First-principles data

When SnSi3C (space group C2/m) is calculated with hybrid DFT (HSE06), the density of states within about 0.4 eV of the Fermi energy is 0.241 states/eV per atom.

We ran DFT (PBEsol) on monoclinic ordered In0.5Al0.5P0.25Sb0.75 (space group Cm, No. 8) (remark: doubtful: the gap is so narrow that the bands may be inverted) and found that its average electron effective mass is 0.05 m₀.

We ran hybrid DFT (HSE06) on rhombohedral ordered In0.375Ga0.625P0.75As0.25 (space group R3m, No. 160) and found that its computed largest eigenvalue gap in the neighborhood of the Fermi level is 1.086 eV and its computed energy gap between occupied and unoccupied states is 1.086 eV.

When rhombohedral MoNiAl10 (space group R-3, No. 148) is calculated with SOGGA, the density of states within about 0.4 eV of the Fermi energy is 0.502 states/eV per atom.

When Pt_Pd in tetragonal MgPd2Cu (space group P4/mmm, No. 123) (1 in every 16 substituted) is calculated with DFT (PBEsol), the substitution energy is -0.10 eV.

We ran AM05 on Sb_Cu in fcc copper (1 in every 27 substituted) (remark: doubtful: it includes the strain energy of another functional's geometry) and found that its substitution energy is 0.55 eV.

When B_Be in cubic Be3ZnTe4 (space group P-43m, No. 215) (4.17% B doping) is calculated with DFT (r2SCAN), the cell length a is 5.771 angstrom, the ⟨d⟩ from the doped site to its 4 NNs is 2.423 angstrom and the atomic volume change ΔΩ/Ω0 is -0.254 %.

When a neutral Fe-on-Ga antisite (next to 5 Fe, 5 Ga and 2 Sc) in ScFe5Ga7 (space group Imm2) (26-atom cell) is calculated with DFT (r2SCAN), the mean radial shift ⟨Δr⟩ of the defect's first neighbours (negative if inward) is -0.047 angstrom and the largest displacement magnitude among host-lattice atoms is 0.224 angstrom.